Calculated properties

ZnS (space group P3m1) / hybrid DFT (HSE06) / min. optical phonon freq. at Γ (imag. as negative) 27.76 1/cm
Cs3OI (space group Pm-3m) / DFT-LDA / min. optical phonon freq. at Γ (imag. as negative) -97.07 1/cm
NaGaS2 (space group P-3m1) / DFT (PBEsol) / min. optical phonon freq. at Γ (imag. as negative) 116.8 1/cm / mean clamped-ion dielectric constant 6.515 / mean long-wavelength refractive index 2.553
La2ZrTaGe2 (space group Immm) / DFT (PBEsol) / min. optical phonon freq. at Γ (imag. as negative) 74.97 1/cm
SnTiS2Se2 (space group P3m1), at 6 GPa / r²SCAN+rVV10 / min. optical phonon freq. at Γ (imag. as negative) 27.26 1/cm
AlB2-type ScB2 (space group P6/mmm), +3% uniaxial strain along [0001] / rVV10 / min. optical phonon freq. at Γ (imag. as negative) 382.6 1/cm
löllingite (FeAs2) / DFT (PBEsol) / min. optical phonon freq. at Γ (imag. as negative) 129.2 1/cm
LuTaGe4 (space group Amm2) / DFT (r2SCAN) / min. optical phonon freq. at Γ (imag. as negative) 75.69 1/cm
KNa2AsO4 (space group I-42m) / DFT (PBEsol) / min. optical phonon freq. at Γ (imag. as negative) 108.7 1/cm / mean clamped-ion dielectric constant 2.618 / average lattice thermal conductivity at 300 K 1.881 W m-1 K-1 / lattice thermal conductivity perpendicular to the c axis at 300 K 2.189 W m-1 K-1 / lattice thermal conductivity κL along c at 300 K 1.266 W m-1 K-1 / isotropic average of the lattice thermal conductivity tensor at 300 K in the absence of isotopic disorder 1.882 W m-1 K-1
CaYSeS (space group R3m) / DFT (PBEsol) / min. optical phonon freq. at Γ (imag. as negative) 157.5 1/cm
Hf3C2P (space group P-3m1) / hybrid DFT (HSE06) / min. optical phonon freq. at Γ (imag. as negative) 102.9 1/cm
AgHg2BSe4 (space group I-4), -0.8% biaxial strain in the (001) plane / DFT (PBEsol) / min. optical phonon freq. at Γ (imag. as negative) 16.21 1/cm
Ba2TlTaO6 (space group Fm-3m) / DFT (PBEsol) / min. optical phonon freq. at Γ (imag. as negative) -112.3 1/cm / mean clamped-ion dielectric constant 5.307 / mean long-wavelength refractive index 2.304 / linear birefringence (e-ray index minus o-ray index) 0.000
HfTi2Cu3 (space group P-3m1) / DFT (PBEsol) / min. optical phonon freq. at Γ (imag. as negative) 48.37 1/cm
CsPSSe2 (space group Immm), +1.6% uniaxial strain along [100] / hybrid DFT (HSE06) / min. optical phonon freq. at Γ (imag. as negative) 28.98 1/cm
ThSe2Cl2 (space group C2/m), -1.5% biaxial strain in the (001) plane / rVV10 / min. optical phonon freq. at Γ (imag. as negative) 35.07 1/cm